First-principles data

compound & space group & system & functional & remark & result & experimental value \\
\hline
Ga5N2As3 & Cm & neutral Ga vacancy (next to 4 As), 30-atom cell & PBEsol & - & theoretical E$_{LUMO}$ − E$_{HOMO}$ 0.000 eV & - \\
ordered Ga$_{0.5}$Al$_{0.5}$P$_{0.75}$As$_{0.25}$ & No. 8 & (0 1 0) surface plane, thickness t = 9.8 Å & WC & - & theoretical electronic band gap 1.51 eV & - \\
AlBNP & No. 156 & (11$\bar{2}$0) surface plane, thickness t = 9.5 Å & HSE06@PBE & - & electron affinity (EA) 3.08 eV & - \\
Ge5Si & I-4m2 & - & PBE & - & unit cell dimension a 4.042 Å; c-axis length 17.11 Å; mass per unit volume 4.649 g/cm³; mean nearest-neighbour distance 2.466 Å; smallest separation between two non-hydrogen atoms 2.447 Å & - \\
NbMoB4 & Immm & - & PBEsol & - & mass per unit volume 7.245 g/cm³; mean nearest-neighbour distance 1.982 Å; unit cell dimension a 3.072 Å; unit-cell parameter b 5.323 Å; c-axis length 6.507 Å; mean bond length at the Nb site for 12-fold coordination 2.406 Å & - \\
Fe$_{3}$Al (triiron aluminide) & No. 225 & - & rSCAN & - & DOS within ~0.4 eV of E$_{F}$ 0.777 states/eV per atom; DOS spin polarization near E$_{F}$ -55.82 %; maximum spin magnetic moment on a single atom 2.566 μ_B & ordered moment 2.14 μB (D03, for Fe, the other Fe site, not Fe1) \\
CrFeTe$_{2}$ & No. 156 & - & PBE & - & DOS within ~0.4 eV of E$_{F}$ 0.792 states/eV per atom; DOS spin polarization near E$_{F}$ 10.35 %; maximum spin magnetic moment on a single atom 3.369 μ_B & - \\
GeSb2Se2Te2 & R3m & neutral H interstitial, 28-atom cell, from the pure elements & PET-OMat-S (machine-learned potential) & doubtful: it includes the strain energy of another functional's geometry & energy of formation 0.37 eV & - \\
ordered Ta$_{0.75}$Nb$_{0.25}$C & No. 65 & - & rSCAN & - & DOS within ~0.4 eV of E$_{F}$ 0.311 states/eV per atom & - \\
MgZnTe2 & P3m1 & under -0.8% of biaxial strain in the (0001) plane & rSCAN & - & theoretical largest energy gap near the Fermi level 1.892 eV; theoretical E$_{LUMO}$ − E$_{HOMO}$ 1.892 eV & - \\
BiSbS$_{3}$ & No. 8 & 2D form, 1 layer thick & PBE+D3(BJ) & - & electron affinity (EA) 5.11 eV & - \\
ordered SnSe$_{1.25}$S$_{0.75}$ & No. 8 & 2D form, 2 layers thick & LDA & doubtful & electron affinity (EA) 5.67 eV & - \\
ordered Mg$_{0.75}$Cd$_{0.25}$ & No. 221 & - & SevenNet-0 (machine-learned potential) & - & volume 22.1 Å3/atom & - \\
cubic cadmium telluride & - & (1 1 0) surface plane, thickness t = 7.0 Å & PBE+D3(BJ) & - & electron affinity (EA) 3.81 eV & CdTe (F-43m): electron affinity 4.28 eV (p-type) \\
B2 W$_{0.5}$Mo$_{0.5}$ & - & (1 1 0) surface plane, thickness t = 8.9 Å & r²SCAN & - & electron work function 4.73 eV & - \\
ordered NiGe$_{0.5}$Si$_{0.5}$ & No. 11 & (0 1 0) surface plane, thickness t = 6.8 Å & r²SCAN & - & DOS within ~0.2 eV of E$_{F}$ 0.415 states/eV per atom & - \\
8H-zinc sulphide & No. 186 & antimony-for-sulfur substitution (Sb$_\text{S}$) (site 4 of 4), 4.17% Sb substitution & PBE & - & unit cell dimension a 3.863 Å; c-axis length 25.43 Å; mean dopant-site bond length (CN = 4) 2.576 Å; ΔV$_{atom}$/V$_{atom}$ 1.741 % & - \\
MgZn$_{2}$S$_{2}$Se & No. 156 & neutral magnesium interstitial (Mg$_\text{i}$), biaxially strained by +1.5% in the (0001) plane (ordered-cell indices), supercell of 24 atoms & HSE06@PBE & - & theoretical largest energy gap near the Fermi level 1.035 eV; theoretical E$_{LUMO}$ − E$_{HOMO}$ 0.646 eV & - \\
PtNiSiGe & No. 4 & (1 0 0) surface plane, thickness t = 10.8 Å & rev-vdW-DF2 & doubtful: it includes the strain energy of another functional's geometry & E$_{surf}$ 1.80 J/m^2 & - \\
NbWO$_{4}$ & No. 187 & neutral oxygen vacancy (V$_\text{O}$) (next to 3 Nb), 24-atom simulation cell & BLYP & doubtful & DOS within ~0.4 eV of E$_{F}$ 0.328 states/eV per atom & - \\
Hf$_{3}$SnSe$_{8}$ & No. 164 & 2D form, 1 layer thick & PBEsol & - & electron work function 5.68 eV & - \\
Al$_{4}$P$_{2}$S$_{3}$ & No. 187 & - & PET-MAD-S 1.6 (machine-learned potential) & - & bulk modulus B$_{0}$ 82 GPa & - \\
ordered Cd$_{0.8}$Zn$_{0.2}$S$_{0.4}$Se$_{0.6}$ & No. 44 & - & Stillinger-Weber (force field) & - & lowest zone-centre optic mode frequency (negative when imaginary) 68.48 cm⁻¹ & - \\
SrHfSb$_{2}$Te$_{2}$ & No. 99 & neutral tellurium antisite on the antimony site (Te$_\text{Sb}$), 24-atom simulation cell & r²SCAN & - & mean outward displacement of first-shell atoms from the defect site 0.043 Å; maximum host-atom displacement Δr$_{max}$ 0.075 Å & - \\